First-principles data

| crystal | symmetry | case | functional | remark | cell volume per atom [Å^3/atom] |
|---|---|---|---|---|---|
| CdGeI4 | C2/m | - | BEEF-vdW | - | 40.6 |
| Ba3Ca3CdAu4 | Cm | - | LDA | - | 28.6 |
| InAl3Sb2As2 | R3m | -1.5% biaxial strain in the (0001) plane | mBEEF | - | 26.7 |
| PtPd2Al | Fmmm | uniaxial [100] strain of +2% | PBEsol | - | 14.4 |
| MoMnFeZn | F-43m | under biaxial strain of -3% in the (001) plane | PBEsol | - | 11.9 |
| Ta11Cr | Cmmm | - | PBEsol | - | 17.2 |
| NiHgF6 | R-3 | - | WC | - | 11.8 |
| NaIn2Cl3 | Immm | - | r2SCAN | - | 28.6 |
| Pt2AuCu2Pd3 | C2/m | uniaxial [010] strain of +3.6% | EAM (force field) | - | 14.3 |
| InSc3STe5 | Cm | - | optB88-vdW | - | 30.8 |
| Bi4SSeTe4 | Cm | - | rVV10 | - | 33.3 |
| CClF3 | Cmc21 | at 1.5 GPa | r2SCAN+D3(BJ) | doubtful: two programs disagree under rVV10 | 14.0 |
| Na2ZrSeO6 | R-3 | - | MS1 | doubtful: the cell isn't fully relaxed | 11.2 |
| Sb4Te3 | R-3m | - | PET-OMat-S (machine-learned potential) | - | 33.7 |
| Rb2PbCd2Se4 | C2/m | - | PBEsol | - | 30.4 |
| HfWN2 | P-6 | under biaxial strain of +0.8% in the (10-10) plane | r2SCAN | - | 11.6 |
| Y3Pd4As4 | Immm | - | PET-OMat-S (machine-learned potential) | - | 19.8 |
| Ce2NOCl | P21/m | - | PET-OMat-S (machine-learned potential) | - | 19.8 |
| Cd4Sn4S2Te5Se | P2/m | - | PET-OMat-S (machine-learned potential) | - | 27.9 |
| Au5AgSb | P4/mmm | - | SCAN+rVV10 | - | 19.0 |
| LiMgPtAs | F-43m | - | LAK | - | 15.4 |
| Co8Fe4GaSi3 | Pm-3m | - | r2SCAN | - | 11.1 |
| Sn2BiSbSe2S3 | Cm | - | r2SCAN | - | 27.8 |
| AgCuAl2S4 | I-42m | - | SevenNet-l3i5 (machine-learned potential) | - | 20.1 |